Relaxed structures from a DFT study of interstitial Na near the interface of SiO2 on Si(001) (model 2)

They can include metastable forms and reference structures, such as a clean host or a free molecule. Learned potentials proposed many of the starting structures, and made any amorphous part.

A periodic cell (H6NaO84Si167, charge +1), relaxed in HSE06:
258
Lattice="12.1738 0 0 0 12.1738 0 0.0833 -0.0539 29.9199" pbc="T T T"
H 12.088 8.174 0.077
Si 9.041 6.951 0.239
Si 7.023 10.748 0.566
Si 4.089 5.252 0.685
O 7.825 7.931 0.694
Si 0.926 0.409 0.827
O 8.585 5.577 0.954
Si 10.036 3.011 1.104
O 3.859 6.799 1.084
Si 11.135 7.758 1.118
H 3.517 1.23 1.168
Si 4.904 1.758 1.247
O 2.036 11.433 1.165
Si 12.166 4.101 1.25
Si 10.904 11.646 1.282
O 2.971 9.107 1.904
Si 7.298 8.848 1.964
Si 6.143 0.056 2.234
Si 1.117 2.34 2.303
Si 8.72 4.594 2.254
Si 4.729 3.763 2.382
Si 3.525 7.659 2.429
Si 9.91 1.155 2.495
Si 12.031 6.076 2.487
Si 10.978 9.66 2.487
Si 2.502 10.57 2.469
Si 6.723 4.282 3.55
Si 5.57 8.014 3.52
Si 9.014 9.202 3.636
Si 4.342 11.505 3.624
Si 7.92 0.673 3.65
Si 2.941 3.015 3.68
Si 1.776 6.689 3.714
Si 10.253 5.47 3.839
Si 0.622 10.234 3.839
Si 11.634 1.825 3.881
Si 6.113 6.14 4.902
Si 3.663 1.176 4.974
Si 7.294 2.491 4.999
Si 2.374 4.849 5.05
Si 4.922 9.727 5.024
Si 8.476 11.009 5.028
Si 9.619 7.366 5.054
Si 0.031 12.12 5.133
Si 10.958 3.668 5.164
Si 1.203 8.443 5.175
Si 5.468 1.846 6.348
Si 4.271 5.496 6.304
Si 1.878 0.583 6.414
Si 9.096 3.053 6.428
Si 7.836 6.722 6.408
Si 11.48 7.907 6.435
Si 3.083 9.114 6.401
Si 6.686 10.377 6.406
Si 10.319 11.559 6.407
Si 0.602 4.29 6.486
Si 6.073 0.029 7.732
Si 4.862 3.677 7.708
Si 3.657 7.291 7.734
Si 9.722 1.215 7.759
Si 1.236 2.419 7.764
Si 8.482 4.894 7.762
Si 12.125 6.111 7.814
Si 7.259 8.551 7.766
Si 10.919 9.75 7.78
Si 2.464 10.941 7.767
Si 7.898 0.605 9.096
Si 11.57 1.803 9.107
Si 3.049 3.062 9.108
Si 6.664 4.272 9.113
Si 10.3 5.489 9.146
Si 1.814 6.743 9.113
Si 5.436 7.945 9.114
Si 9.086 9.147 9.119
Si 0.605 10.357 9.105
Si 4.268 11.6 9.112
Si 7.256 2.407 10.444
Si 10.928 3.627 10.445
Si 2.427 4.904 10.442
Si 6.066 6.129 10.448
Si 12.182 -0.013 10.495
Si 3.644 1.23 10.484
Si 9.706 7.346 10.479
Si 1.208 8.563 10.498
Si 4.846 9.784 10.472
Si 8.507 10.976 10.479
Si 9.093 2.973 11.768
Si 0.585 4.286 11.765
Si 4.253 5.518 11.804
Si 7.87 6.766 11.811
Si 11.524 7.976 11.842
Si 6.666 10.41 11.817
Si 10.353 11.53 11.848
Si 1.837 0.597 11.867
Si 5.455 1.826 11.858
Si 3.026 9.223 11.853
Si 8.44 4.838 13.008
Si 1.229 2.485 13.116
Si 12.104 6.103 13.107
Si 3.669 7.375 13.124
Si 5.999 -0.014 13.248
Si 9.702 1.165 13.174
Si 4.875 3.696 13.166
Si 7.326 8.64 13.176
Si 10.971 9.762 13.314
Si 2.413 10.976 13.339
Si 11.577 1.85 14.42
Si 10.201 5.432 14.36
Si 1.776 6.796 14.363
Si 7.864 0.529 14.542
Si 3.045 3.096 14.487
Si 6.732 4.282 14.499
Si 5.506 8.011 14.483
Si 9.107 9.193 14.657
Si 0.593 10.387 14.768
Si 4.232 11.556 14.752
Si 10.897 3.654 15.73
Si 2.505 5.04 15.684
Si 6.362 6.242 15.749
Si 7.401 2.432 15.805
Si 9.381 7.124 15.759
Si 12.149 0.209 15.976
Si 3.634 1.36 15.958
Si 1.141 8.387 15.996
Si 4.838 9.617 16.099
Si 8.459 10.999 16.102
O 7.873 6.681 16.388
Si 0.409 4.879 16.781
Si 4.231 6.108 16.942
Si 11.528 7.053 16.935
Si 10.101 0.235 17.171
Si 5.565 2.036 17.156
Si 9.336 2.547 17.162
Si 1.743 1.066 17.342
Si 3.211 8.255 17.284
Si 6.712 10.061 17.529
O 5.438 3.459 17.935
H 2.118 -0.017 18.283
O 5.926 0.955 18.308
O 0.528 4.226 18.326
Si 4.384 4.496 18.582
O 11.306 7.249 18.594
O 9.091 3.215 18.677
O 10.815 9.847 18.654
Si 1.564 3.018 18.762
O 3.032 3.659 18.875
O 3.02 8.473 18.91
Si 5.947 11.693 19.03
Si 10.688 11.396 19.167
O 8.933 8.083 19.306
Si 7.35 8.523 19.311
Si 10.503 8.44 19.363
O 6.414 7.188 19.48
O 4.468 11.404 19.637
Na 11.223 5.26 19.752
O 12.116 11.842 19.81
O 4.988 4.999 19.99
O 1.1 2.727 20.282
Si 9.131 3.013 20.285
O 9.571 11.42 20.349
O 6.957 11.791 20.289
Si 3.035 8.283 20.519
Si 5.536 6.385 20.598
H 7.143 9.292 20.557
O 10.717 3.065 20.663
O 8.523 1.632 20.777
O 11.124 8.473 20.845
O 2.311 0.006 20.947
Si 8.322 0.044 21.009
O 8.416 4.26 21.036
O 4.242 7.294 20.987
O 1.574 7.76 21.009
Si 3.65 11.257 21.021
O 3.248 9.711 21.216
Si 0.723 12.043 21.22
Si 12.115 2.65 21.39
Si 0.124 7.786 21.723
O 6.494 5.92 21.827
O 11.822 6.214 21.792
O 12.211 1.151 21.959
O 0.539 10.783 22.177
Si 7.423 4.666 22.284
O 4.585 11.668 22.258
H 8.249 11.927 22.436
O 0.129 3.729 22.555
O 6.586 3.338 22.687
Si 12.042 5.228 23.076
O 0.081 8.507 23.171
Si 12.194 10.098 23.533
O 8.272 5.109 23.588
Si 4.618 -0.027 23.796
O 4.988 1.537 23.77
O 1.165 5.804 23.796
O 10.699 10.652 23.799
Si 6.142 2.606 24.071
O 10.796 5.346 24.06
O 3.156 11.879 24.427
Si 9.434 4.754 24.665
O 5.728 11.375 24.657
O 7.393 1.848 24.778
O 9.628 3.149 24.777
O 0.991 10.432 24.781
O 8.214 10.611 24.813
O 5.609 6.35 24.945
O 5.536 3.737 25.035
O 3.261 5.175 25.021
O 6.33 8.861 24.989
Si 9.739 11.052 25.044
O 9.698 0.5 25.207
Si 1.695 5.397 25.26
Si 8.876 1.88 25.444
Si 6.736 10.368 25.392
Si 4.778 5.073 25.485
Si 2.371 10.941 25.475
O 0.989 3.983 25.656
Si 6.033 7.579 25.904
O 3.284 9.682 25.907
O 9.172 5.434 26.103
O 10.328 10.155 26.243
O 1.337 6.616 26.257
O 2.892 2.433 26.617
Si 1.364 2.904 26.818
O 7.349 7.206 26.758
O 2.084 11.736 26.842
O 0.427 1.561 26.851
O 4.829 7.884 26.934
O 8.768 2.174 27.021
O 6.677 10.528 27.015
O 4.77 5.131 27.096
H 3.607 2.633 27.229
Si 8.259 6.001 27.318
Si 3.722 8.984 27.311
O 12.027 8.499 27.524
Si 1.1 7.432 27.641
Si 11.125 9.861 27.607
Si 0.879 0.222 27.683
O 7.31 4.778 27.811
O 11.985 11.205 27.882
O 2.427 8.3 27.985
O 5.407 2.901 28.107
O 1.119 3.696 28.185
Si 5.767 4.486 28.174
O 5.482 0.277 28.291
O 4.424 10.036 28.33
Si 5.83 10.857 28.387
O 9.279 0.141 28.529
Si 8.863 1.703 28.55
O 9.133 6.587 28.551
O 0.902 6.281 28.773
O 9.995 9.778 28.785
Si 5.844 1.656 29.063
O 1.276 0.721 29.173
O 7.438 1.801 29.294
Si 1.286 4.79 29.34
O 9.845 2.647 29.415
O 5.457 5.126 29.611
Si 9.388 11.084 29.613
O 2.853 4.726 29.794

A periodic cell (H6NaO84Si167, net moment 1 μB), relaxed in HSE06:
258
Lattice="12.1738 0 0 0 12.1738 0 0.0833 -0.0539 29.9199" pbc="T T T"
H 12.096 8.153 0.071
Si 9.049 6.936 0.234
Si 7.033 10.741 0.556
Si 4.107 5.249 0.692
O 7.837 7.92 0.69
Si 0.935 0.401 0.841
O 8.595 5.564 0.955
Si 10.053 3.004 1.115
O 3.892 6.798 1.093
Si 11.145 7.743 1.116
H 3.529 1.223 1.163
Si 4.917 1.75 1.25
Si 0.011 4.094 1.242
O 2.046 11.423 1.173
Si 10.913 11.634 1.287
O 2.987 9.096 1.909
Si 7.312 8.838 1.963
Si 6.153 0.043 2.234
Si 1.13 2.333 2.31
Si 8.734 4.585 2.26
Si 4.743 3.754 2.388
Si 3.544 7.651 2.44
Si 9.923 1.143 2.502
Si 12.046 6.063 2.488
Si 10.992 9.645 2.488
Si 2.514 10.558 2.478
Si 5.588 8.004 3.531
Si 6.739 4.268 3.557
Si 9.029 9.185 3.639
Si 4.356 11.491 3.632
Si 7.932 0.656 3.654
Si 2.957 3.001 3.691
Si 1.793 6.673 3.719
Si 10.27 5.454 3.844
Si 0.635 10.215 3.846
Si 11.648 1.81 3.889
Si 6.13 6.124 4.912
Si 3.679 1.161 4.986
Si 7.308 2.472 5.006
Si 4.939 9.714 5.037
Si 8.491 10.99 5.034
Si 2.39 4.833 5.062
Si 9.635 7.348 5.061
Si 0.047 12.102 5.141
Si 10.972 3.651 5.174
Si 1.221 8.424 5.185
Si 4.29 5.476 6.318
Si 1.894 0.559 6.426
Si 5.486 1.826 6.361
Si 9.112 3.028 6.439
Si 7.855 6.701 6.42
Si 11.498 7.883 6.445
Si 3.102 9.089 6.416
Si 6.704 10.359 6.42
Si 10.335 11.536 6.416
Si 0.618 4.267 6.497
Si 4.883 3.657 7.723
Si 6.094 0.01 7.75
Si 9.739 1.189 7.773
Si 1.251 2.394 7.777
Si 8.502 4.869 7.773
Si 12.141 6.086 7.827
Si 3.679 7.266 7.755
Si 7.277 8.529 7.779
Si 10.935 9.724 7.791
Si 2.481 10.916 7.782
Si 7.92 0.581 9.119
Si 11.586 1.774 9.124
Si 3.069 3.036 9.118
Si 6.689 4.246 9.13
Si 1.832 6.713 9.129
Si 5.462 7.914 9.139
Si 9.105 9.117 9.132
Si 0.619 10.328 9.119
Si 4.289 11.568 9.126
Si 10.319 5.458 9.162
Si 3.665 1.2 10.493
Si 7.287 2.386 10.468
Si 10.946 3.596 10.466
Si 2.444 4.87 10.456
Si 6.103 6.097 10.477
Si 9.724 7.315 10.494
Si 1.222 8.534 10.512
Si 4.867 9.754 10.494
Si 8.526 10.944 10.495
Si 12.192 12.128 10.513
Si 9.117 2.959 11.811
Si 0.603 4.25 11.785
Si 4.277 5.481 11.81
Si 6.695 10.363 11.842
Si 1.855 0.563 11.873
Si 5.482 1.786 11.863
Si 7.911 6.726 11.854
Si 11.539 7.94 11.856
Si 3.041 9.187 11.867
Si 10.363 11.498 11.871
Si 1.244 2.44 13.13
Si 8.501 4.816 13.088
Si 12.108 6.066 13.121
Si 3.696 7.333 13.132
Si 9.713 1.135 13.2
Si 4.901 3.656 13.162
Si 7.354 8.601 13.217
Si 10.971 9.714 13.329
Si 2.428 10.947 13.343
Si 6.031 12.121 13.258
Si 1.798 6.74 14.348
Si 11.591 1.802 14.444
Si 3.076 3.039 14.482
Si 6.728 4.269 14.508
Si 10.263 5.437 14.459
Si 5.525 7.946 14.499
Si 7.875 0.509 14.58
Si 9.139 9.132 14.711
Si 4.267 11.498 14.746
Si 0.599 10.347 14.757
Si 2.5 4.974 15.659
Si 7.383 2.432 15.821
Si 10.943 3.604 15.772
Si 6.321 6.186 15.798
Si 3.658 1.288 15.946
Si 9.413 7.092 15.879
Si 1.195 8.354 15.943
Si 12.152 0.153 16.001
Si 4.875 9.563 16.097
Si 8.499 10.978 16.134
O 7.852 6.579 16.506
Si 0.578 4.503 16.927
Si 4.191 6.035 16.952
Si 11.505 7.31 17.03
Si 10.101 0.269 17.232
Si 5.553 1.999 17.175
Si 9.325 2.582 17.153
Si 3.228 8.224 17.239
Si 1.784 0.942 17.328
Si 6.747 9.997 17.52
O 12.099 5.876 17.576
O 5.335 3.371 18.035
H 2.144 12.003 18.241
O 5.998 0.889 18.272
O 11.324 8.139 18.422
Si 1.46 3.038 18.484
O 9.049 3.394 18.636
Si 4.264 4.432 18.633
Na 8.171 5.644 18.626
O 3.002 8.504 18.855
O 2.902 3.628 18.996
Si 6.01 11.634 19.002
O 9.874 10.167 19.2
Si 7.294 8.473 19.342
O 8.841 7.841 19.382
Si 10.483 11.656 19.392
O 6.358 7.112 19.501
Si 10.269 8.646 19.494
O 4.53 11.379 19.619
O 0.508 2.977 19.801
O 12.05 11.675 19.852
O 4.91 4.969 20.026
Si 8.902 3.158 20.248
O 7.06 11.692 20.244
Si 2.945 8.326 20.457
O 7.893 1.958 20.558
Si 5.401 6.378 20.626
H 7.102 9.223 20.6
O 9.646 0.074 20.651
O 2.321 0.028 20.793
O 10.332 2.893 20.915
O 8.224 4.497 20.911
O 1.469 7.863 20.927
O 11.003 8.605 20.917
Si 8.116 0.428 21.039
O 4.119 7.303 20.953
Si 3.644 11.27 20.959
Si 11.917 2.763 21.189
O 3.218 9.736 21.173
Si 0.747 12.102 21.161
O 0.169 1.314 21.746
Si 12.22 7.881 21.699
O 11.727 6.351 21.815
O 6.323 5.985 21.909
O 4.535 11.698 22.227
O 0.101 3.837 22.32
Si 7.346 4.779 22.288
O 0.637 10.987 22.293
H 7.931 0.275 22.482
O 6.604 3.409 22.734
Si 12.013 5.277 22.973
O 0.123 8.627 23.141
O 8.285 5.208 23.533
Si 12.227 10.196 23.553
O 4.993 1.555 23.726
O 1.156 5.771 23.736
Si 4.606 -0.007 23.764
O 10.715 10.721 23.803
O 10.819 5.307 24.042
Si 6.12 2.635 24.081
O 3.161 11.916 24.44
Si 9.425 4.789 24.62
O 5.726 11.378 24.602
O 9.55 3.179 24.742
O 7.34 1.866 24.828
O 8.212 10.626 24.788
O 0.984 10.476 24.851
O 5.474 3.74 25.048
O 3.237 5.231 25.027
O 5.618 6.344 24.964
O 6.331 8.867 24.971
Si 9.731 11.087 25.034
O 9.663 0.533 25.211
Si 1.654 5.403 25.213
Si 8.842 1.911 25.448
Si 6.729 10.382 25.358
Si 4.745 5.091 25.499
Si 2.388 10.976 25.495
O 0.982 3.981 25.64
Si 6.04 7.592 25.899
O 3.309 9.712 25.899
O 9.161 5.465 26.066
O 1.273 6.623 26.208
O 10.313 10.188 26.239
O 2.914 2.457 26.567
Si 1.384 2.911 26.797
O 7.357 7.237 26.76
O 0.451 1.564 26.854
O 4.833 7.894 26.924
O 2.13 11.757 26.88
O 8.785 2.206 27.03
O 6.656 10.548 26.983
O 4.741 5.137 27.111
H 3.621 2.614 27.198
Si 8.259 6.014 27.297
Si 3.724 8.992 27.296
O 12.015 8.506 27.509
Si 1.084 7.431 27.602
Si 11.126 9.877 27.589
Si 0.899 0.229 27.692
O 7.296 4.794 27.774
O 2.418 8.295 27.937
O 12.003 11.209 27.867
O 5.413 2.902 28.103
O 1.166 3.693 28.175
Si 5.762 4.49 28.166
O 5.483 0.28 28.292
O 4.425 10.032 28.331
Si 5.831 10.859 28.374
O 9.29 0.152 28.529
O 9.134 6.571 28.544
Si 8.873 1.714 28.552
O 0.911 6.277 28.74
O 10.004 9.79 28.775
Si 5.85 1.659 29.063
O 1.277 0.723 29.188
O 7.444 1.805 29.289
Si 1.302 4.794 29.326
O 9.854 2.651 29.425
O 5.472 5.117 29.614
Si 9.397 11.091 29.61
O 2.863 4.744 29.801
